Simulation summary

With r²SCAN, of the electrons alone, at long wavelengths, we obtain for NaBi3S5 in C2/c, No. 15 a birefringence of 0.443 and an optical index n of 3.137.
With r2SCAN, we obtain for Sc2GaAl5 in Pmmm, No. 47 a line resistivity at 8 nm linewidth and 300 K (square cross-section, r2SCAN with any spin-orbit coupling correction) of 25.2 μΩ cm, an electron transport relaxation time τtr at 300 K (Drude model, r2SCAN, incl. any SOC correction) of 19.1 fs, a phonon-limited electrical resistivity at 77 K from the Ziman formula of 0.66 μΩ cm, a bare plasma frequency from the r2SCAN functional, after any correction for spin-orbit effects of 5.83 eV, a phonon-limited TCR at 300 K (r2SCAN, including any SOC correction) of 0.402 % per K and a resistivity anisotropy ρ_max/ρ_min (r2SCAN, with any spin-orbit correction) of 1.13.
With r²SCAN+U, we obtain for KBa7Fe2Ti3Nb3O24 in P3m1, No. 156 an E_form of -3.1 eV per atom.
Calculations on Mg2VO3 in P-3m1, No. 164 with r²SCAN+U yield an average volume per atom of 10 Å^3/atom.
Calculations on the Ag2SiTe3(110) surface in Cc, No. 9 with r²SCAN+rVV10 yield a surface energy per unit area of 0.4 J m⁻².
With r2SCAN, we obtain for NaInPb2 in P4/mmm a shear modulus of 13 GPa and a Young modulus of 35 GPa.
Calculations on PbSn2As2 in R-3m, No. 166 with r²SCAN, from the Fermi surface yield an average plasma frequency (r2SCAN) of 4.39 eV.
With HSE06, we obtain for Ca2AlSiAs in P63/mmc an average volume per atom of 25 Å^3/atom.
Calculations on HfTa2Bi in Cmcm with r2SCAN yield a mass density of 14.99 g/cm³, a decomposition energy (negative if stable) of 103 meV/atom, a cohesive energy of 6.15 eV per atom and a total density of states (TDOS) at EF of 0.60 per eV per atom.
Calculations on La3Ru4Ir4B6 in Fmmm with r2SCAN yield a shear modulus of 108 GPa and a Young modulus of 276 GPa.
Calculations on the Mg2HfZr3N6(10-1) surface in C2/m, No. 12 with PBEsol yield a work function φ of 2.4 eV.
Calculations on WMoN4 in P-6m2, No. 187 (temperature: 300, grain: 20, mass of: W, mass: 88.9) with Boltzmann equation in the hybrid HSE06, with W's mass set to 88.9 yield a κl,avg (grain size 20 nm, T = 300 K, BTE/HSE06, mass of one species changed) of 19.22 W m⁻¹ K⁻¹.
With r2SCAN, we obtain for tantalum trisulfide in P21/m, No. 11 an optical transmission window width above the lowest-energy plasmon of 0.00 eV, a hyperbolic bandwidth of 1.44 eV, a CIELAB chroma C*ab of 12, a L* colour parameter of 70, a redness (a*) of 1 and a CIELAB b* of 12.
Calculations on CoNiB2 in Amm2, No. 38 with r2SCAN yield a shear modulus of 146 GPa and a Young modulus of 373 GPa.
With r2SCAN, we obtain for BaYbFe6Pt2Sb24 in R-3, No. 148 an electronic contribution to the dielectric constant from r2SCAN of 28.92.
With r2SCAN, we obtain for Ti2MoB in Cmcm, No. 63 an E_form of -0.4 eV per atom.
Calculations on PdPb3Bi2 in P4/mmm, No. 123 with r²SCAN with the coupling to phonons yield an electronic heat capacity coefficient γel (r2SCAN functional) of 15.82 mJ/(mol K²).
Calculations on RuSiSe in P21/c, No. 14 with r²SCAN+rVV10 yield a shear modulus of 109 GPa and a Young modulus of 266 GPa.
Calculations on calcium niobium oxynitride in Pmc21, No. 26 with r²SCAN, of the electrons alone, at long wavelengths yield a birefringence of 0.323 and an optical index n of 2.512.
With r2SCAN, we obtain for RbAuAl2Te4 in I41/acd a bulk modulus B of 23 GPa.
With r2SCAN, we obtain for Ca4GaSe3 in Cmcm a bulk modulus B of 49 GPa.
With Boltzmann equation in r²SCAN+U, we obtain for magnesiochromite (magnesium chromite) (temperature: 600) an average frequency-normalised phonon broadening at 600 K from r2SCAN+U Boltzmann transport calculations of 1.05 % and a κC/(κP + κC) at T = 600 K (r2SCAN+U phonon BTE) of 3.23 %.
With derived from HSE06 and from r²SCAN's bands fitted to HSE06's (with spin-orbit coupling), we obtain for Ca4SbBr5 in I41/amd (temperature: 300, bands: hse06, carriers: holes, doping: 19) a calculated fundamental gap including spin–orbit effects of 2.58 eV.
Calculations on titania in Pmmn, No. 59 with r2SCAN yield a mass density of 3.86 g/cm³, a decomposition energy (negative if stable) of 65 meV/atom and a cohesive energy of 6.72 eV per atom. As measured, TiO2 (phase not stated) has a cohesive energy of 456 kcal/mol (total bonding energy per mole of formula units). As measured, TiO2 (tetragonal) has a density of 4.24 g/cm³ (X-ray).